Computed values

[rev-vdW-DF2] bond scission of adsorbed PH2 that gives PH* and H* on rhodium (211) (remark: not checked against measurements): ΔE of reaction with adsorbates at infinite separation = -1.40 eV
[ωB97M-V/SMD//B3LYP-D4 with no outer waters] monocation [Zn(C6H4NO2)(H2O)4]⁺ in water solution, octahedral, singlet, ligand bound by 1 carboxyl O and 1 ring N; ligand, in any protonation state: picolinate: HOMO energy = -10.007 eV, ε_LUMO (orbital may be diffuse) = 0.268 eV, ΔG_solv (implicit solvent) = -414.4 kJ/mol, μ about the COM = 22.25 D
[transition-state theory on rev-vdW-DF2//r2SCAN+rVV10] bare (110) face of tungsten, reaction Hf(MeCp)2Me(OMe) → Hf(MeCp)2(OMe)* + Me* (Hf(MeCp)2Me(OMe) = methoxo(methyl)bis(methylcyclopentadienyl)hafnium) at a full inhibitor layer of acetic acid (bound by AcOH → C2H3O2* + ½ H2; 7.4 per nm²), in-plane cell area 1.48 nm², pressure of the gas 10 Pa (remark: not checked against measurements; from a constrained structure, not a true saddle; its electronic state is in doubt; the final products' energy is unknown; with estimated vibrations): log10 of the net rate per site in s⁻¹ at 150 °C, ignoring competing reactions = -84.3, log10 of the net rate per site in s⁻¹ at 250 °C, ignoring competing reactions = -69.2, log10 of the net rate per site in s⁻¹ at 350 °C, ignoring competing reactions = -58.9
[r2SCAN+rVV10] single Ru adatom on uncoated InP(110) (remark: the adatom is metastable, as it's lower once it enters or rearranges the surface; it lies within the top layers, so is no ordinary adatom): nearest-neighbor P distance at the lowest-energy site = 2.29 angstrom, height above the topmost atom of the clean surface at the most stable adsorption site = -0.72 angstrom, Bader charge at the preferred adsorption site = -0.09 e, absolute value of the Hirshfeld-projected spin moment on the adatom, most stable site = 1.35 μB
[ωB97M-V//ωB97X-D3(BJ)] gas-phase dissociation Si(tBu)F2⁺ → Si(tBu)F + F⁺ (remark: not checked against measurements): dissociation energy (T = 0 K) = 15.34 eV
[HSE06] 4H-CSi, fluorine–vacancy defect pair (FC–VSi), 4H polytype, charge +1, spin 1, on the hexagonal site of Si and the quasi-cubic site of C, about Cs symmetry, nucleus: C with 3 Si at 1.83 Å, with the most spin, mean of 3 alike: isotropic HFCC for ¹³C = 68.4 MHz, anisotropic ¹³C HFC A_aniso (A∥ = A_iso + 2A_aniso) = 23.2 MHz, Voronoi spin population of the atom = 0.535 electrons, s-projected spin magnetization within the atom's PAW sphere = 0.028 electrons, atomic p spin population ρp (PAW sphere) = 0.267 electrons
[r2SCAN+rVV10] anatase TiO2 (112) (bulk I41/amd, free-standing slab, 6 cation layers), 1 NH3 adsorbed on each surface per 29 Å² cell (remark: the same calculation in HSE06 missed its lab check; sensitive to the arrangement of H; the k-mesh can miss a band edge): IE from the bulk valence band edge (two-face mean) = 6.26 eV
[a collision-limit estimate on ωB97M-V//PBE0-D3(BJ) with Lindemann falloff] gas-phase reaction Cu(Me-amd) → Cu + Me-amd, Me-amd: N,N'-dimethylacetamidinate (remark: not checked against measurements): log₁₀ kub (s⁻¹), upper bound at T = 300 °C and p(N2) = 100 Pa = -7.2
[PBEsol ΔSCF on r2SCAN+rVV10 geometries] clean amorphous InGaZnO4, surface Zn atom (bonded to 2 O, and to C of the adsorbate; 1.4 Å below the adsorbate-free surface's top heavy atom) beside the adsorbed product of the step AlMe2* → AlMe* + Me* (earlier: AlMe3 monomer dissociates at its bond to Me), adsorbate coverage of 0.86 per nm² (remark: its lab check passed, but had no case like this; one small patch, and a learned potential made the glass; its calibration, in a metal, may not carry over; the product may have lower forms): Zn 2p3/2 core-electron binding energy (CEBE) from the adsorbate-free substrate's vacuum level on a scale anchored to one measured line = 1027.39 eV
[r2SCAN+rVV10] HBr on a-HfO2 with 6.7 F per nm², molecular adsorbate, areal density 0.84 nm⁻² (remark: one small patch, and a learned potential made the glass; the surface is metastable, as it has a lower form; at best metastable, as a reacted form is lower in r2SCAN+rVV10; a bond of the surface opens): substrate deformation energy E_def,sub = 0.48 eV, distortion energy of the adsorbate, E_dist,ads = 0.22 eV, E_int between the deformed adsorbate and surface = -1.35 eV, change in nonlocal dispersion energy on adsorption = -0.15 eV, ZPE change on adsorption = 0.03 eV, maximum adsorbate vibrational wavenumber (harmonic approximation) = 1307 1/cm
[HSE06 on r2SCAN geometries] In-Zn-O in the amorphous phase (In:Zn at. ratio 1:3), O atom (bonded to 2 In and 2 Zn; 2.77 Å from the defect) at an O vacancy holding two H (charge 0; as two H on metals; the missing O was bonded to 1 In and 3 Zn; nearest metals Zn at 1.9 Å, Zn at 2.1 Å, Zn at 2.2 Å, In at 2.3 Å and Zn at 3.0 Å) (remark: such values missed their lab check; a learned potential made the glass): NQCC C_Q for ¹⁷O = 1.79 MHz
[B3LYP-D4/C-PCM] the intermediate in the aqueous cleavage of the Si-O bond of Si(NHSiH3)2(OH)-OSiH3 (a cluster model of silicon oxynitride) by HF2⁻, 3 further explicit waters, etchant at 1 mol/L, associative path; at this point: adduct: interatomic distance r(Si-O) for the bond to the departing group = 1.751 angstrom, Si–F bond distance (new bond) = 1.783 angstrom, ∠(new bond, bond to LG) = 179 degrees
[LAK on r2SCAN geometries] In-Zn-O in the amorphous phase (In:Zn at. ratio 1:2), Zn atom (bonded to 4 O; 3.03 Å from the defect) at interstitial H (charge +1; as a hydroxyl; nearest metals Zn at 2.3 Å, Zn at 2.4 Å, In at 2.4 Å, Zn at 2.4 Å and In at 2.8 Å) (remark: such values missed their lab check; a learned potential made the glass; the sign means little, as η is near 1): C_Q (e²qQ/h) of ⁶⁷Zn = 23.4 MHz
[RPBE//rev-vdW-DF2] elementary step cyclo[C(CHC)CHCHCHCHCH]* → cyclo[C(CC)CHCHCHCHCH]* + H* on the Mo(111) surface: activation barrier relative to the adsorbed reactant = 1.16 eV
[transition-state theory on ωB97M-V//r2SCAN+rVV10] OH-terminated a-Ta2O5 (4.7 groups/nm²) following O–H* + Ru(tmm)(CO)3(g) → O–Ru(CO)3(tmm·H)*, H2 adsorbed, A = 1.27 nm² per cell (remark: not checked against measurements; one patch of a glass that a learned potential made; the slab has a lower form): molecular desorption activation energy from the local Arrhenius slope at 250 °C = 0.29 eV, log10 of the rate constant for non-dissociative desorption in s⁻¹ at 150 °C = 9.1, log10 of the rate constant for non-dissociative desorption in s⁻¹ at 250 °C = 9.8, log10 of the rate constant for non-dissociative desorption in s⁻¹ at 350 °C = 10.2, log10 of the rate constant for non-dissociative desorption in s⁻¹ at 450 °C = 10.5
[ωB97X-D3(BJ)] gaseous Nb(SH), name: (sulfanyl)niobium: harmonic vibrational frequency of mode 1 of 3 (ascending order) = 385 1/cm, harmonic vibrational frequency of mode 2 of 3 (ascending order) = 538 1/cm, harmonic vibrational frequency of mode 3 of 3 (ascending order) = 2694 1/cm